r2SCAN-D4//ωB97X-D3(BJ) run on gaseous MoCp2Me2, name: bis(cyclopentadienyl)dimethylmolybdenum (remark: not checked against measurements) finished: first vertical ionization energy = 5.97 eV, IE_ad = 5.73 eV, adiabatic EA = 0.24 eV, VDE (anion) = 0.94 eV
PBE0-D3(BJ)//ωB97X-D3(BJ) run on gaseous Ta(NH2)4, name: tetraamidotantalum (remark: not checked against measurements) finished: first vertical ionization energy = 5.65 eV, IE_ad = 4.94 eV
r2SCAN-D4//ωB97X-D3(BJ) run on gaseous CuCp(NMe3), name: (cyclopentadienyl)(trimethylamine)copper (remark: not checked against measurements; the double hybrid and the other functionals disagree) finished: first vertical ionization energy = 6.50 eV
r2SCAN-D4//ωB97X-D3(BJ) run on gaseous SnEt, name: ethyltin (remark: not checked against measurements) finished: first vertical ionization energy = 6.82 eV, IE_ad = 6.79 eV, electron affinity at the fixed neutral geometry = 1.05 eV, adiabatic EA = 1.10 eV, VDE (anion) = 1.11 eV
r2SCAN-D4//ωB97X-D3(BJ) run on gaseous MoO2(acac), name: (acetylacetonato)dioxomolybdenum (remark: not checked against measurements) finished: first vertical ionization energy = 7.36 eV, IE_ad = 6.92 eV, electron affinity at the fixed neutral geometry = 1.22 eV
B2GP-PLYP-D3(BJ)//ωB97X-D3(BJ) run on gaseous GaMe2(dmae), name: (2-dimethylaminoethoxo)dimethylgallium (remark: not checked against measurements) finished: first vertical ionization energy = 8.52 eV, IE_ad = 7.88 eV
ωB97M-V//ωB97X-D3(BJ) run on gaseous VCl3(SMe), name: trichloro(methanethiolato)vanadium (remark: not checked against measurements) finished: first vertical ionization energy = 9.13 eV, IE_ad = 8.94 eV, electron affinity at the fixed neutral geometry = 3.16 eV, VDE (anion) = 4.08 eV
ωB97M-V//ωB97X-D3(BJ) run on gaseous GeMe3, name: trimethylgermanium (remark: not checked against measurements) finished: first vertical ionization energy = 7.24 eV, IE_ad = 6.23 eV, electron affinity at the fixed neutral geometry = 0.49 eV, adiabatic EA = 1.22 eV, VDE (anion) = 1.72 eV
PBE0-D3(BJ)//ωB97X-D3(BJ) run on gaseous NS, name: nitrogen monosulfide (remark: not checked against measurements) finished: first vertical ionization energy = 9.27 eV, IE_ad = 9.15 eV, electron affinity at the fixed neutral geometry = 1.19 eV, VDE (anion) = 1.60 eV
r2SCAN-D4//ωB97X-D3(BJ) run on gaseous AsF2, name: arsenic difluoride (remark: not checked against measurements) finished: first vertical ionization energy = 9.28 eV, IE_ad = 9.15 eV, electron affinity at the fixed neutral geometry = 0.82 eV, adiabatic EA = 1.02 eV, VDE (anion) = 1.18 eV
CCSD(T)//ωB97X-D3(BJ) run on gaseous WOCl, name: chlorooxotungsten (remark: not checked against measurements) finished: first vertical ionization energy = 9.09 eV, IE_ad = 8.52 eV, electron affinity at the fixed neutral geometry = 1.79 eV
B2GP-PLYP-D3(BJ)//ωB97X-D3(BJ) run on gaseous HfCp2(NH2)2, name: diamidobis(cyclopentadienyl)hafnium (remark: not checked against measurements) finished: first vertical ionization energy = 7.43 eV, IE_ad = 7.18 eV
PBE0-D3(BJ)//ωB97X-D3(BJ) run on gaseous GeF3, name: trifluorogermyl radical (remark: not checked against measurements) finished: first vertical ionization energy = 11.51 eV, IE_ad = 10.15 eV, electron affinity at the fixed neutral geometry = 2.88 eV, adiabatic EA = 3.66 eV, VDE (anion) = 4.30 eV
r2SCAN-D4//ωB97X-D3(BJ) run on gaseous Ga(O)H, name: hydridooxogallium (remark: not checked against measurements) finished: first vertical ionization energy = 10.11 eV, IE_ad = 9.89 eV, adiabatic EA = 0.84 eV, VDE (anion) = 1.74 eV
r2SCAN-D4//ωB97X-D3(BJ) run on gaseous AgO, name: silver monoxide (remark: not checked against measurements) finished: first vertical ionization energy = 9.16 eV, IE_ad = 9.19 eV, electron affinity at the fixed neutral geometry = 1.37 eV, adiabatic EA = 1.38 eV, VDE (anion) = 1.46 eV
PBE0-D3(BJ)//ωB97X-D3(BJ) run on gaseous Zr(NEtMe), name: (ethylmethylamido)zirconium (remark: not checked against measurements; a ground state's spin is unsure) finished: first vertical ionization energy = 5.54 eV, AIE (cation rearranges) = 5.39 eV, electron affinity at the fixed neutral geometry = 0.45 eV, adiabatic EA = 0.55 eV
B2GP-PLYP-D3(BJ)//ωB97X-D3(BJ) run on gaseous SeHEt, name: ethylhydridoselenium finished: first vertical ionization energy = 8.78 eV
PBE0-D3(BJ)//ωB97X-D3(BJ) run on gaseous WCl5(NEtMe), name: pentachloro(ethylmethylamido)tungsten (remark: not checked against measurements) finished: first vertical ionization energy = 9.35 eV, electron affinity at the fixed neutral geometry = 3.35 eV, adiabatic EA = 3.56 eV, VDE (anion) = 3.70 eV
CCSD(T)//ωB97X-D3(BJ) run on gaseous Pt(OH), name: hydroxoplatinum (remark: not checked against measurements) finished: first vertical ionization energy = 9.38 eV, IE_ad = 9.33 eV, electron affinity at the fixed neutral geometry = 1.92 eV, adiabatic EA = 1.95 eV, VDE (anion) = 2.00 eV
ωB97M-V//ωB97X-D3(BJ) run on gaseous Zr(NMe2)(OH)3, name: (dimethylamido)trihydroxozirconium (remark: not checked against measurements) finished: first vertical ionization energy = 8.02 eV, IE_ad = 7.33 eV
r2SCAN-D4//ωB97X-D3(BJ) run on gaseous Si(OMe)2(OEt), name: ethoxodimethoxosilicon (remark: not checked against measurements) finished: first vertical ionization energy = 7.52 eV, IE_ad = 6.11 eV, electron affinity at the fixed neutral geometry = 0.37 eV, adiabatic EA = 1.24 eV, VDE (anion) = 2.09 eV
ωB97M-V//ωB97X-D3(BJ) run on gaseous LaCl3(PH3), name: trichloro(phosphine)lanthanum (remark: not checked against measurements) finished: first vertical ionization energy = 10.84 eV, IE_ad = 9.30 eV, electron affinity at the fixed neutral geometry = 0.39 eV, adiabatic EA = 0.96 eV, VDE (anion) = 1.27 eV
PBE0-D3(BJ)//ωB97X-D3(BJ) run on gaseous Ir(SiH3)(CO), name: carbonyl(silyl)iridium (remark: not checked against measurements) finished: first vertical ionization energy = 8.23 eV, AIE (cation rearranges) = 7.62 eV, electron affinity at the fixed neutral geometry = 1.24 eV, VDE (anion) = 3.06 eV
r2SCAN-D4//ωB97X-D3(BJ) run on gaseous (CH2SiH2)2, name: 1,3-disilacyclobutane (remark: this method's mean absolute error is over its lab check's limit) finished: first vertical ionization energy = 9.44 eV
ωB97M-V//ωB97X-D3(BJ) run on gaseous WO2Br, name: bromodioxotungsten (remark: not checked against measurements) finished: first vertical ionization energy = 9.96 eV, IE_ad = 9.45 eV, electron affinity at the fixed neutral geometry = 2.46 eV, adiabatic EA = 2.63 eV, VDE (anion) = 2.74 eV
B2GP-PLYP-D3(BJ)//ωB97X-D3(BJ) run on gaseous H2SO4, name: sulfuric acid finished: first vertical ionization energy = 12.47 eV, IE_ad = 11.42 eV
B2GP-PLYP-D3(BJ)//ωB97X-D3(BJ) run on gaseous PCl4, name: phosphorus tetrachloride (remark: not checked against measurements) finished: first vertical ionization energy = 8.78 eV, IE_ad = 6.86 eV, electron affinity at the fixed neutral geometry = 2.38 eV, adiabatic EA = 3.65 eV, VDE (anion) = 4.53 eV
r2SCAN-D4//ωB97X-D3(BJ) run on gaseous (CH2SiCl2)2, name: 1,1,3,3-tetrachloro-1,3-disilacyclobutane (remark: this method's mean absolute error is over its lab check's limit) finished: first vertical ionization energy = 9.69 eV, adiabatic EA = 0.76 eV
r2SCAN-D4//ωB97X-D3(BJ) run on gaseous VH3, name: vanadium trihydride (remark: not checked against measurements) finished: first vertical ionization energy = 9.39 eV, AIE (cation rearranges) = 7.07 eV, electron affinity at the fixed neutral geometry = 1.02 eV, adiabatic EA = 1.41 eV, VDE (anion) = 1.63 eV
CCSD(T)//ωB97X-D3(BJ) run on gaseous IrOI, name: iodooxoiridium (remark: not checked against measurements; a ground state's spin is unsure) finished: first vertical ionization energy = 9.36 eV, IE_ad = 9.33 eV
PBE0-D3(BJ)//ωB97X-D3(BJ) run on gaseous Ti(MeCp)I3, name: triiodo(methylcyclopentadienyl)titanium (remark: not checked against measurements) finished: first vertical ionization energy = 8.21 eV, AIE (cation rearranges) = 8.19 eV, adiabatic EA = 2.56 eV
r2SCAN-D4//ωB97X-D3(BJ) run on gaseous GeCl3(SMe), name: trichloro(methanethiolato)germane (remark: not checked against measurements) finished: first vertical ionization energy = 9.60 eV, IE_ad = 9.21 eV, electron affinity at the fixed neutral geometry = 0.47 eV, adiabatic EA = 1.76 eV, VDE (anion) = 3.24 eV